Computed values

Compound	Symmetry	Method	Remark	ΔEf [eV atom⁻¹]
tetragonal TiNbMoAl	No. 99	SevenNet-0 (machine-learned potential)	-	-0.34
orthorhombic Ir₂CrGaO₈	No. 71	DFT (r2SCAN)	-	-1.45
orthorhombic In₂H₂I₃Br	No. 42	DFT-PBEsol	-	-0.41
tetragonal InSbSe₂	No. 123	DFT-PBEsol	doubtful	-0.25